Simulation summary

1. gas-phase dissociative ionization e⁻ + AsH2(OEt) → AsH2 + OEt⁺ (rearranged) + 2 e⁻: PBE0-D3(BJ)//ωB97X-D3(BJ) (remark: not checked against measurements) thermochemical threshold at 0 K 9.06 eV
2. the gas-phase ion-pair formation e⁻ + HCOF → HCO⁺ + F⁻ + e⁻: ωB97M-V//ωB97X-D3(BJ) (remark: not checked against measurements) thermochemical threshold at 0 K 10.02 eV